{"formula": "SrAuCuGe2", "sg": "I-4m2", "case": "(100)-oriented surface, slab thickness = 8.7 Å", "xc": "r²SCAN+SOC", "remark": "doubtful", "DOS near EF (about ±0.2 eV) [states/eV per atom]": 0.381}
{"formula": "V", "sg": "Fd-3m", "case": "(001)-oriented surface, slab thickness = 4.6 Å", "xc": "TM", "DOS near EF (about ±0.2 eV) [states/eV per atom]": 1.463}
{"formula": "Sc5S2", "sg": "C2/c", "case": "(001)-oriented surface, slab thickness = 15.5 Å", "xc": "PBEsol", "DOS near EF (about ±0.2 eV) [states/eV per atom]": 1.158}
{"formula": "Ag2Cu3", "case": "(101)-oriented film, thickness of about 8 Å, with substitution of the outermost Ag by Ti", "xc": "vdW-DF-cx", "DOS near EF (about ±0.2 eV) [states/eV per atom]": 0.650, "spin polarisation near the Fermi level [%]": 12.60, "largest single-site spin moment (m_max) [Bohr magnetons]": 0.717}
{"formula": "NiCuIn4", "sg": "P4/mmm", "case": "(101)-oriented surface, slab thickness = 10.7 Å", "xc": "PBEsol", "remark": "doubtful", "DOS near EF (about ±0.2 eV) [states/eV per atom]": 0.493}
{"formula": "Rh2NiAl4", "sg": "R-3m", "case": "(0001)-oriented surface, slab thickness = 20.0 Å", "xc": "HSE06", "DOS near EF (about ±0.2 eV) [states/eV per atom]": 0.248}
{"formula": "HfTa2NbN4", "sg": "P3m1", "case": "(11-20)-oriented surface, slab thickness = 7.5 Å", "xc": "mBEEF", "DOS near EF (about ±0.2 eV) [states/eV per atom]": 0.556}
{"formula": "TaNb2W2Mo", "sg": "Cmmm", "case": "(100)-oriented surface, slab thickness = 9.6 Å", "xc": "PBEsol", "DOS near EF (about ±0.2 eV) [states/eV per atom]": 1.267}